DFT results

Crystal & Symmetry & Case & Method & Remark & Result \\
\hline
TiMo$_{3}$S$_{6}$Te$_{2}$ & P3m1, trigonal & - & BEEF-vdW & - & average DOS within approximately ±0.4 eV of the Fermi level 0.283 states/eV per atom \\
Ti$_{3}$PtS$_{8}$ & P$\bar{3}$m1, trigonal & - & DFT (LDA) & - & average DOS within approximately ±0.4 eV of the Fermi level 0.252 states/eV per atom \\
Pd20AgAu3 & I4/mmm & +2.4% uniaxial strain along [110] & HSEsol & - & average DOS within approximately ±0.4 eV of the Fermi level 0.995 states/eV per atom \\
AsO$_{2}$ & Im$\bar{3}$m, cubic & - & r2SCAN+D4 & - & average DOS within approximately ±0.4 eV of the Fermi level 0.434 states/eV per atom \\
ordered Hf$_{0.25}$Ti$_{0.75}$Se$_{2}$ & C2/m, monoclinic & -0.75% biaxial strain parallel to (001) & DFT-r2SCAN & doubtful: the average over energy may be far from the value at the Fermi level itself, and can even change the other way & average DOS within approximately ±0.4 eV of the Fermi level 0.195 states/eV per atom \\
FeCo$_{4}$Mn$_{8}$ & C2/m, monoclinic & at p = 8 GPa & DFT-PBEsol & doubtful: the average over energy may be far from the value at the Fermi level itself, and can even change the other way & average DOS within approximately ±0.4 eV of the Fermi level 1.286 states/eV per atom \\
TiWS$_{2}$Se$_{2}$ & P$\bar{3}$m1, trigonal & - & rVV10 & - & average DOS within approximately ±0.4 eV of the Fermi level 0.306 states/eV per atom; G$_{VRH}$ 25.25 GPa; E$_{Hill}$ 64.77 GPa; elastic tensor component C$_{11}$ 159.1 GPa; elastic tensor component C$_{12}$ 49.60 GPa; elastic tensor component C$_{13}$ 11.87 GPa \\
Ag2PF8 & C2/m & - & rev-vdW-DF2 & - & average DOS within approximately ±0.4 eV of the Fermi level 0.246 states/eV per atom \\
La8Pt2Se2TeS3 & C2/m & -0.75% biaxial strain in the (100) plane & MVS & - & average DOS within approximately ±0.4 eV of the Fermi level 0.618 states/eV per atom \\
MnFe5CoGe & P2/m & +2% biaxial strain in the (100) plane & HISS & - & average DOS within approximately ±0.4 eV of the Fermi level 0.265 states/eV per atom; spin polarisation in the vicinity of the Fermi level -32.06 %; maximum local spin moment 3.913 Bohr magnetons \\
NiCo$_{3}$Si$_{8}$ & Cmmm, orthorhombic & -0.8% biaxial strain parallel to (001) & TPSS & - & average DOS within approximately ±0.4 eV of the Fermi level 0.275 states/eV per atom \\
Zr2MnCu & Immm & +3% biaxial strain in the (001) plane, other dimensions held & optB88-vdW & - & average DOS within approximately ±0.4 eV of the Fermi level 0.963 states/eV per atom \\